Task: estimate the r2SCAN+rVV10 on r2SCAN geometries result for the recoil ejection of Cl from the surface of HCl-modified H:Si(100)-(2×1) (3.4 added HCl/nm², originally one H per dimer atom) (PKA: outermost Cl with 1 Cl–Si bond to the surface, direction: outward normal, cell: 1.18 nm², temperature: 0 K) (remark: the same calculation in r2SCAN missed its lab check on differences between elements' cohesive energies).
Answer: frozen-atom removal energy (to take neutral Cl far away with every atom frozen) 4.54 eV